Computed values

Na<sub>3</sub>TlGeO<sub>4</sub> in Cc, temperature: 300 | Boltzmann equation in PET-MAD, on a structure that the potential relaxed and DFT didn't | average phonon broadening relative to mode frequency at room temperature from the BTE with a machine-learning force field 8.1 %
K4GeSe4 in Pnma, temperature: 300 | Boltzmann equation in PET-MAD, on a structure that the potential relaxed and DFT didn't | average phonon broadening relative to mode frequency at room temperature from the BTE with a machine-learning force field 10.2 %